DFT results

Calculations on Hg4SeS3 in Cm, monoclinic with Stillinger-Weber (force field) yield a bulk modulus of 64 GPa.

Calculations on NaLa2TlSe2S2 in P2/m with PBEsol yield a bulk modulus of 40 GPa.

With PET-OMat-S (machine-learned potential), we obtain for perovskite VGdO3 (remark: not the ground state) a bulk modulus of 180 GPa.

With PET-MAD-S 1.6 (machine-learned potential), we obtain for AgCuMgI4 in I-4, tetragonal a bulk modulus of 17 GPa.

Calculations on Hg3CdSe2S2 in Cmm2, orthorhombic with PET-MAD-S 1.6 (machine-learned potential) yield a bulk modulus of 51 GPa.

With PBEsol, we obtain for InV4C2As in P-6m2, hexagonal a bulk modulus of 189 GPa.

With PBEsol, we obtain for Al2BaS2Se2 in Cccm, orthorhombic a bulk modulus of 34 GPa.

With PET-OMat-S (machine-learned potential), we obtain for CrPt5 in Cmmm a bulk modulus of 220 GPa.

Calculations on WCo2Ni in I4/mmm with r2SCAN yield a bulk modulus of 293 GPa.

With PET-MAD-S 1.6 (machine-learned potential), we obtain for MgCs2Br4 in I4/mmm, tetragonal a bulk modulus of 17 GPa.

Calculations on Pd2Co3 in P3m1, trigonal with MACE-MPA-0 (machine-learned potential) yield a bulk modulus of 177 GPa.

Calculations on CuNi8 in I4/mmm, tetragonal with SevenNet-l3i5 (machine-learned potential) yield a bulk modulus of 202 GPa.

Calculations on BaVSn2F8 in P-1 with SevenNet-l3i5 (machine-learned potential) yield a bulk modulus of 24 GPa.

Calculations on Ga2Nb3C in P4132, cubic with PBEsol yield a bulk modulus of 204 GPa.

Calculations on Ga6AlN7 in R3m with MACE-MPA-0 (machine-learned potential) yield a bulk modulus of 156 GPa.

With EAM (force field), we obtain for PdCu3Co12 in P-6m2, hexagonal a bulk modulus of 167 GPa.